Simulation summary

Crystal & Symmetry & Method & Remark & net magnetization [μB per atom] \\
\hline
MnS$_{3}$Tl$_{4}$ & P-3m1 & DFT (r2SCAN) & - & 0.00 \\
SrMnTc2O6 & Pmn21 & r²SCAN+U & - & 0.00 \\
K2HgTe2 & Ibam & DFT (r2SCAN) & - & 0.00 \\
Cu$_{2}$RbSb$_{2}$ & I4/mmm & r²SCAN+rVV10 & - & 0.00 \\
CoSiW & Cmcm & DFT (r2SCAN) & - & 0.00 \\
UAs2 & P4/nmm & DFT (r2SCAN) & - & 0.00 \\
BeMo & Cmcm & DFT (r2SCAN) & - & 0.00 \\
Yb3SbN & Pm-3m & DFT (PBE) & - & 0.00 \\
Cs$_{2}$F$_{6}$Zr & Pn-3m & DFT (PBE) & - & 0.00 \\
H$_{6}$SSi$_{2}$ & Pnn2 & r²SCAN+rVV10 & - & 0.00 \\
LiMn$_{4}$N$_{5}$ & I4/m & DFT (r2SCAN) & - & 0.00 \\
Ag3Ta4O12 & Im-3 & DFT (r2SCAN) & - & 0.05 \\
La$_{2}$Sb$_{4}$Sn & P-4m2 & r²SCAN+rVV10 & - & 0.00 \\
Er$_{2}$O$_{6}$Sr$_{3}$ & R-3c & hybrid DFT (HSE06) & 4f moments left out & 0.00 \\
Br$_{2}$Ca$_{2}$CuO$_{2}$ & I4/mmm & DFT (r2SCAN) & - & 0.00 \\
NO$_{2}$ & Cmc2$_{1}$ & r²SCAN+D4 & - & 0.00 \\
AlCu$_{4}$V & F-43m & DFT (r2SCAN) & - & 0.00 \\
Br$_{7}$Cr$_{2}$Cs & Fdd2 & DFT (PBE) & - & 0.60 \\
Cr$_{5}$LiS$_{8}$ & P-1 & DFT (r2SCAN) & - & 0.00 \\
Cu4TiS4 & I-42m & HSEsol & - & 0.00 \\
Ge$_{2}$N$_{2}$O & Cmc2$_{1}$ & DFT (r2SCAN) & - & 0.00 \\
B$_{2}$HLiO$_{4}$ & Pc & DFT (PBE) & - & 0.00 \\
CaFe3O6 & R3 & r²SCAN+U & - & 0.40 \\
LuBiTe2S & R3m & r²SCAN+D4 & - & 0.00 \\
CsLiO$_{6}$Os$_{2}$ & P6$_{3}$/mmc & DFT (r2SCAN) & - & 0.00 \\
Li$_{2}$MnTe$_{2}$ & P-42m & DFT (r2SCAN) & - & 0.00 \\
I$_{4}$Li$_{2}$Zn & Pnma & r²SCAN+rVV10 & - & 0.00 \\
BiFeO$_{6}$Sr$_{2}$ & C2/m & DFT (r2SCAN) & - & 0.00 \\
La(OH)Se·2H$_{2}$O & Amm2 & r²SCAN+rVV10 & - & 0.00 \\
LaLiNi$_{4}$Si$_{3}$ & Cmcm & DFT (r2SCAN) & - & 0.00 \\
H$_{3}$KV & P6$_{3}$/mmc & DFT (r2SCAN) & - & 0.00 \\
AlGeSe & R-3m & r²SCAN+rVV10 & - & 0.00 \\